Compound & Symmetry & Method & Superconducting temperature at other mu star (0.10) [K] & Superconducting temperature at other mu star (0.16) [K] \\
\hline
KHg2-type Al2Sr & - & r2SCAN & 0.00 & 0.00 \\
D023 titanium trialuminide & I4/mmm & r2SCAN & 0.00 & 0.00 \\
CrB-type HfAl & Cmcm & PBEsol + spin-orbit coupling & 0.95 & 0.21 \\
ThRhSn & P-62m & r2SCAN & 0.00 & 0.00 \\
HfSnZn2 & P4/mmm & r2SCAN & 0.17 & 0.00 \\
Pd2Si2Y & I4/mmm & r2SCAN & 0.50 & 0.00 \\
CuGa7Sr2 & P-4m2 & r2SCAN & 2.1 & 0.86 \\
A15 AuZr3 & Pm-3n & PBEsol + spin-orbit coupling & 4.5 & 2.1 \\